Computed values

Q: What does hybrid DFT (HSE06) give for the Nb–Y complex (Nb$_{\mathrm{Zr}}$–Y$_{\mathrm{Zr}}$) in monoclinic ZrO$_{2}$ (space group P2$_{1}$/c) (+1 charge state, S = 1/2, symmetry close to C1)?
A: The net unpaired spin on all niobium atoms combined is 0.00 electrons, the net unpaired spin on all oxygen atoms combined is 1.04 electrons, the net unpaired spin on all yttrium atoms combined is -0.01 electrons and the net unpaired spin on all zirconium atoms combined is -0.04 electrons.